compound, system, theory, remark, result
CH3C(N)NH* → CH3C(N)N* + H* on Co(0001), -, RPBE//rev-vdW-DF2, not checked against measurements, "energy change of the surface reaction, each species adsorbed on its own 0.19 eV"
amorphous HfO2 surface bearing 6.7 OH groups per nm², "reaction [CH3S]* + Hf(NMe2)4 → NMe2* + [CH3S]Hf(NMe2)3 (Hf(NMe2)4 = tetrakis(dimethylamido)hafnium) at a full inhibitor layer of methanethiol (bound by MeSH + OH* → CH3S* + H2O; 3.3 per nm²), less one molecule per cell,, A = 1.19 nm² per cell", rev-vdW-DF2//r²SCAN+rVV10, not checked against measurements; in the adsorbed product the ligand only bridges to the surface; one patch of a glass that a learned potential made, "reaction energy to the adsorbed products, relative to the separated reactants -0.82 eV"
cyclo[CH(SiH2)CHCHCHCH]* → C5H5* + SiH2* on the Si-terminated PtSi(011) surface (b < a < c), -, r²SCAN+rVV10//rev-vdW-DF2, not checked against measurements, "energy change of the surface reaction, each species adsorbed on its own 0.49 eV"
"amorphous Si3N4 film surface with NH2 and NH site densities of 4.3 and 4.3 nm⁻², respectively", "reaction N-H* + Ru(chd)(CO)3 → N-Ru(CO)3(chd·H)* (Ru(chd)(CO)3 = tricarbonyl(1,3-cyclohexadiene)ruthenium), A = 1.16 nm² per cell", HSE06-D3(BJ)//r²SCAN+rVV10, not checked against measurements; its edge-sharing tetrahedra may be unusually reactive; one patch of a glass that a learned potential made; the slab has a lower form, "reaction energy to the adsorbed products, relative to the separated reactants 0.45 eV"
N2(a) → 2 N(a) over Mo(111), -, r²SCAN+rVV10//rev-vdW-DF2, not checked against measurements, "energy change of the surface reaction, each species adsorbed on its own -1.78 eV"
Al(CH3)2* dissociation into Al(CH3)* and CH3* on Ru(10-11), -, RPBE//rev-vdW-DF2, this method puts whole depositions too far uphill, "energy change of the surface reaction, each species adsorbed on its own -0.74 eV"
CCN* dissociation into CN* and C* on the Si-terminated IrSi(011) surface (lattice parameters b < a < c), -, optB88-vdW//rev-vdW-DF2, not checked against measurements, "energy change of the surface reaction, each species adsorbed on its own 0.76 eV"
sp²-bonded a-BN, "reaction B-N + H2 → B-H + H-N of one molecule with one B-N bond, mean from a sample of 3 typical bonds", PBE0-D3(BJ) on r²SCAN+rVV10 geometries, the same calculation in r2SCAN+rVV10 missed its lab check on reaction energies; the glass is a bond-switching model; at some sites the attacked bond doesn't fully break, "ΔrE relative to the infinitely separated molecule and glass, negative if exoergic 0.33 eV"
(2×1)-reconstructed Si0.5Ge0.5(100) with each dimer atom capped by one H, "reaction Si-H* + BuSH → Si-SBu* + H2 (BuSH = butanethiol), A = 1.22 nm² per cell", ωB97M-V//r²SCAN+rVV10, not checked against measurements; one random arrangement of the alloy, "reaction energy to the adsorbed products, relative to the separated reactants -0.84 eV; reaction energy from the separated reactants to the separated products -0.78 eV; energy required to desorb the gaseous product 0.06 eV"
cyclo[C(CH2CH3)CH2CH2CH2CH]* + * → cyclo[C(CH2CH3)CH2CH2CHCH]* + H* over Ni(111), -, rev-vdW-DF2, not checked against measurements, "energy change of the surface reaction, each species adsorbed on its own -0.29 eV"
NH3* → NH2* + H* on W(110), -, rev-vdW-DF2, not checked against measurements, "energy change of the surface reaction, each species adsorbed on its own -0.87 eV"
"Si(100)-(2×1), with one F on each dimer atom", "etch step (*Ge)2SiF2 + F(g) → (*Ge)SiF3 + *Ge• (F• breaking the Si-Ge back bond, from the Si side; once the site has reacted with 1 F2; Ge in place of three of the site's Si neighbours), 1.18 nm² cell", HSE06-D3(BJ)//r²SCAN+rVV10, not checked against measurements; the path was followed in a higher electronic state, E(product) − E(separated reactants) -3.93 eV
amorphous SiO2 surface bearing 4.1 OH per square nanometer, "etch step (*O)2SiF2 + NH3(g) → (*O)SiF2(NH2) + *OH (NH3 breaking the Si-O back bond; once the site has reacted with 1 HF), at the silicon atom that originally has 1.57 and 1.58 Å Si-F bonds and 1.59 and 1.61 Å Si-O bonds, losing the 1.59 Å bond, 1.45 nm² per cell", r²SCAN+rVV10, "not checked against measurements; one patch of a glass that a learned potential made; one site of one small amorphous model; other bonds change too; the surface is metastable, as it has a lower form", E(product) − E(separated reactants) -0.03 eV
a-SiC:H with 42 at.% H (modeled as Si40C44H60), "reaction Si-Si + H2 → Si-H + H-Si of one molecule with one Si-Si bond, minimum from a search over such bonds", PBE0-D3(BJ) on r²SCAN+rVV10 geometries, the same calculation in r2SCAN+rVV10 missed its lab check on reaction energies; the glass is a bond-switching model, "ΔrE relative to the infinitely separated molecule and glass, negative if exoergic -0.82 eV"
reaction MoCp2* → Mo(Cp)* + (Cp)* on Si-terminated Mo3Si(110), -, rev-vdW-DF2, this method puts whole depositions too far uphill, "energy change of the surface reaction, each species adsorbed on its own -1.08 eV"
"detachment of CH2CHCH2 from surface-bound Ir(CH2CHCH2), with both CH2CHCH2 and Ir staying adsorbed, on Ir(111)", -, RPBE//rev-vdW-DF2, this method puts whole depositions too far uphill, "energy change of the surface reaction, each species adsorbed on its own 1.06 eV"
"cleavage of the Al–CH3CH(CH2)CH3 bond in adsorbed Al(CH3CH(CH2)CH3)I2, yielding AlI2* + CH3CH(CH2)CH3*, on Al/Sc-terminated Al3Sc(111)", -, RPBE//rev-vdW-DF2, this method puts whole depositions too far uphill, "energy change of the surface reaction, each species adsorbed on its own 0.56 eV"
Mo(NH)F* + H* → Mo(NH)* + HF* on the Mo/N-terminated β-Mo2N(001) surface, -, rev-vdW-DF2, this method puts whole depositions too far uphill; the program warned about an electronic state, "energy change of the surface reaction, each species adsorbed on its own 2.51 eV"
glassy ZrO2, "reaction Zr-O + H2 → Zr-H + H-O of one molecule with one Zr-O bond, at a typical 2.02 Å bond making Zr–O–Zr angles of 107° and 145°, target Zr bonded to 7 O, leaving O to 3 Zr", PBE0-D3(BJ) on r²SCAN+rVV10 geometries, the same calculation in r2SCAN+rVV10 missed its lab check on reaction energies; a learned potential made the glass; other bonds change too; the search is unsure in glasses with a metal; the attacked bond doesn't fully break, "ΔrE relative to the infinitely separated molecule and glass, negative if exoergic 1.01 eV"
pristine (100) surface of TiC, "reaction BuSH → SBu* + H* (by S-H scission; BuSH = butanethiol), A = 1.21 nm² per cell", r²SCAN+rVV10, not checked against measurements, "ΔE_rxn (separated reactants → adsorbed products, surface annealed) -1.76 eV"
hydroxyl-covered α-Al2O3(0001) surface bearing 15.3 bridging OH groups nm⁻², "reaction O-H* + Mo(NtBu)2(NMe2)2 → O-Mo(NtBu)2(NMe2)* + HNMe2 (first ligand exchange), A = 1.37 nm² per surface cell", HSE06-D3(BJ)//r²SCAN+rVV10, not checked against measurements; other bonds change too, reaction energy from separated reactants to separated products -1.72 eV; energy change from separated reactants to products still adsorbed on the surface -0.76 eV
AlCl* -> Al* + Cl* on Al/Ir-terminated IrAl (110), -, RPBE//rev-vdW-DF2, this method puts whole depositions too far uphill, "energy change of the surface reaction, each species adsorbed on its own 1.39 eV"
"cleavage of hydrogen from surface-bound COOH, with CO2 and H both staying adsorbed, on θ-CuAl2(001) terminated by aluminum", -, optB88-vdW//rev-vdW-DF2, not checked against measurements, "energy change of the surface reaction, each species adsorbed on its own -0.82 eV"
CC(O)O(ads) → CO2(ads) + C(ads) on Rh(211), -, optB88-vdW//rev-vdW-DF2, not checked against measurements, "energy change of the surface reaction, each species adsorbed on its own -0.23 eV"
dissociation of adsorbed CH2N into CH2* and N* on Al-terminated Al3Ti(110), -, rev-vdW-DF2, not checked against measurements, "energy change of the surface reaction, each species adsorbed on its own -0.24 eV"
hydrogenated amorphous silicon carbonitride (SiCN:H) with 39% H (modelled as Si36N22C28H54), "reaction Si-CH3 + H2O → Si-OH + CH4 of one molecule with one Si-CH3 bond, mean over 3 typical bonds", r²SCAN on r²SCAN+rVV10 geometries, the same calculation in r2SCAN+rVV10 missed its lab check on reaction energies; the glass is a bond-switching model, "E_products − E_reactants (free molecule and empty glass as reactants, byproduct removed to the gas phase) -1.31 eV"
the reaction Ta(N(CH3)2)5* + H* → Ta(N(CH3)2)4* + HN(CH3)2* on Al-terminated Al3Ta(110), -, rev-vdW-DF2, this method puts whole depositions too far uphill, "energy change of the surface reaction, each species adsorbed on its own -1.88 eV"
bare Cu(111) surface, "reaction Et2S → C2H5S* + C2H5* (Et2S = diethyl sulfide), A = 0.88 nm² per cell", rev-vdW-DF2//r²SCAN+rVV10, not checked against measurements, "ΔE_rxn (separated reactants → adsorbed products, surface annealed) -0.70 eV"
Ti(C2H5)(CH3)Cl2(ads) → Ti(C2H4)(CH3)Cl2(ads) + H(ads) on Al-terminated γ-TiAl(110), -, RPBE//rev-vdW-DF2, this method puts whole depositions too far uphill, "energy change of the surface reaction, each species adsorbed on its own 0.27 eV"
amorphous InGaZnO4 surface bearing 6.9 OH groups per nm², "reaction [C6H6N]* + Hf(NMe2)4 → NMe2* + [C6H6N]Hf(NMe2)3 (Hf(NMe2)4 = tetrakis(dimethylamido)hafnium) at a full inhibitor layer of aniline (bound by aniline + OH* → C6H6N* + H2O; 4.3 per nm²), less one molecule per cell,, A = 1.16 nm² per cell", HSE06-D3(BJ)//r²SCAN+rVV10, "not checked against measurements; may be too low, as electrons probably enter the slab's coarsely sampled conduction band; one patch of a glass that a learned potential made; the slab has a lower form", "reaction energy to the adsorbed products, relative to the separated reactants 0.28 eV; reaction energy from the separated reactants to the separated products 0.58 eV"
the reaction CO2* → CO* + O* on Si-terminated Mo5Si3(110), -, r²SCAN+rVV10//rev-vdW-DF2, not checked against measurements, "energy change of the surface reaction, each species adsorbed on its own -1.47 eV"
clean Si(001)-(2×1) under +1.5% biaxial strain, "reaction C (second layer) + Si (top layer) → C (top layer) + Si (second layer) (direct exchange between the top two layers; the two bonded atoms swap places directly, with no adatom or vacancy to help), A = 2.44 nm² per surface cell", RPBE//r²SCAN+rVV10, not checked against measurements, reaction energy (negative = exothermic) -0.64 eV